DFT results

## NpAg3Se4 in No. 12
DFT (r2SCAN) results
net moment: 0.4 μB per atom

## Ga2ZnRu4Fe in No. 123
DFT (r2SCAN) results
net moment: 0.0 μB per atom

## IrCr4V5 in No. 123
DFT (r2SCAN) results
net moment: 0.1 μB per atom

## ZnAu2PdBa8 in No. 10
DFT (r2SCAN) results
net moment: 0.0 μB per atom

## La2Co2Ge2C in C2/m
DFT (r2SCAN) results
net moment: 0.0 μB per atom

## MnMgY2C in No. 123
DFT (r2SCAN) results
net moment: 0.0 μB per atom

## GaCu2Ba5 in No. 140
DFT (r2SCAN) results
net moment: 0.0 μB per atom

## V5Ti in No. 12
DFT (r2SCAN) results
net moment: 0.0 μB per atom

## AlZnRhCo in No. 216
DFT (r2SCAN) results
net moment: 0.0 μB per atom

## V6Cr3Mn in P21/m
DFT (r2SCAN) results
net moment: 0.0 μB per atom

## SnMnCa in No. 129
DFT (r2SCAN) results
net moment: 0.0 μB per atom

## PdMnHf2 in No. 123
DFT (r2SCAN) results
net moment: 0.0 μB per atom

## MnPbNaCl6 in No. 5
r²SCAN+U+rVV10 results
net moment: 0.4 μB per atom

## MnPbBr6 in No. 162
r²SCAN+U+rVV10 results
net moment: 0.4 μB per atom

## Ti4MgSe8 in No. 166
DFT (r2SCAN) results
net moment: 0.1 μB per atom

## Ca2AlO4 in I4/mmm
DFT (r2SCAN) results
net moment: 0.1 μB per atom